Simulation summary

Compound  Symmetry  Case  Functional  Remark  Result
Ac2ZnGe  Fm-3m, cubic  -  LDA  -  lowest optical phonon frequency at Γ (imaginary shown as negative) 94.47 1/cm
Fe2Co3Au3  Pmmm, orthorhombic  -  EAM (force field)  -  lowest optical phonon frequency at Γ (imaginary shown as negative) 79.40 1/cm
B1 hafnium(IV) carbide  -  under uniaxial strain of +1.5% in the [001] direction, other dimensions fixed  AM05  doubtful: the differences between the cells may be largely numerical noise or rounding  lowest optical phonon frequency at Γ (imaginary shown as negative) 411.1 1/cm
Zn2STe  P3m1  -  LDA  -  lowest optical phonon frequency at Γ (imaginary shown as negative) 47.54 1/cm
GeSi3  Fmm2  -  Tersoff (force field)  -  lowest optical phonon frequency at Γ (imaginary shown as negative) 208.0 1/cm
NiAs-type molybdenum mononitride  P63/mmc, hexagonal  -1.5% axial strain in the [1-100] direction  PBE  -  lowest optical phonon frequency at Γ (imaginary shown as negative) 145.9 1/cm
L10 FePd  P4/mmm  at 10 GPa  r2SCAN  -  lowest optical phonon frequency at Γ (imaginary shown as negative) 185.6 1/cm
antimony sulfide bromide  Pnma, orthorhombic  -  PBE+D3(BJ)  -  lowest optical phonon frequency at Γ (imaginary shown as negative) 29.98 1/cm
Nb4S3O5  -  sheet  PBEsol  -  lowest optical phonon frequency at Γ (imaginary shown as negative) 66.89 1/cm
rock-salt columbium carbide  -  (001) plane strained biaxially by +1.6%  MEAM (force field)  -  lowest optical phonon frequency at Γ (imaginary shown as negative) 507.2 1/cm
Ba2TiSnO6  Fm-3m, cubic  at 8 GPa  rigid-ion Morse (force field)  -  lowest optical phonon frequency at Γ (imaginary shown as negative) 133.7 1/cm
titanium orthosilicate  Pmma, orthorhombic  -  PBE  -  lowest optical phonon frequency at Γ (imaginary shown as negative) -70.36 1/cm; average electronic part of the relative permittivity 2.653; directionally averaged long-wavelength refractive index 1.629